Computed values

According to PBEsol, tetragonal NbSn$_{13}$ in P4/m, no. 83 has a V/N of 26.9 Å3/atom.